Crystal & System & Functional & Remark & Shortest C-Si distance from the solute [Å] & Shortest C-Ti distance from the solute [Å] & Bader charge of the C solute [e] & Voronoi volume of the C solute [Å³] \\
\hline
interstitial C at the coincidence interface of C54 TiSi2(001) with N-terminated TiN(111) & most stable site, one solute atom per 1.38 nm², matched at 7:19 surface cells, rotated by 4.2°, TiN strained by -3.1% and -3.6%, with a the shortest axis and c the longest & DFT-r2SCAN & an idealized interface, with no sites tried inside the TiN & 1.83 & 2.32 & -2.68 & 10.9 \\